DFT results

amorphous SiO2 with 4.1 OH groups/nm², C atom (in C3H8ClOSi; bonded to 2 H, C and Si) of the adsorbed product of the step O-Si(nPr)Cl2* + H2O → O-Si(nPr)Cl(OH)* + HCl (earlier: Si(nPr)Cl3 binds at O-H and loses Cl as HCl), 0.69 nm⁻² coverage | PBEsol ΔSCF on r2SCAN+rVV10 geometries (remark: not checked against measurements; one small patch, and a learned potential made the glass; the surface is metastable, as it has a lower form; the product may have lower forms) | core-level C 1s binding-energy shift (relative to C bonded to 2 H, C and Si in gaseous Si(nPr)Cl3) -0.64 eV